According to MACE-MPA-0 (machine-learned potential), Pb2CGe in P63mc (+3.6% uniaxial strain along [1-100]) has a mean atomic volume of 25 Å3/atom.